According to r2SCAN meta-GGA, the (010) surface of BaSnO3 (space group C2/c) (10.4 Å film) has an avg. NN distance rNN of 2.091 Å, a film thickness t from the outermost nuclear positions of 9.069 Å and a shortest interatomic distance of 1.953 Å.
According to r2SCAN meta-GGA, the (112̄0) surface of RhLiRb₂H₆ (space group No. 164) (8.9 Å slab) has a valence band maximum below the vacuum level of 4.48 eV.
At the BEEF-vdW level, Os₂U (space group No. 194) (remark: doubtful: it includes the strain energy of another functional's geometry) shows a formation energy per atom of -0.15 eV per atom.
According to DFT-LDA, the (010) surface of Ti3C2O (space group C2/m) (13.6 Å film) has an electronic density of states near the Fermi level (within about 0.2 eV) of 0.423 states/eV per atom.
At the DFT (PBEsol) level, Al on the In site in InPd₃Hf₂ (space group No. 164) (site fraction 1/6) shows an electronic density of states near the Fermi level (within about 0.4 eV) of 0.643 states/eV per atom.
At the r2SCAN meta-GGA level, Sn₂Cu₂La₃ (space group No. 71) shows a formation energy per atom of -0.61 eV per atom.
According to DFT (PBEsol), Y₂O₃ (space group No. 12) has a θD^el of 425.9 K. As measured, Y2O3 (cubic, Ia-3) has a Debye temperature of 465 K (single crystal).
At the DFT (PBEsol) level, the (11-20) surface of MgYAlGe2 (space group P3m1) (4.2 Å film) shows a conduction band minimum below the vacuum level of 3.64 eV.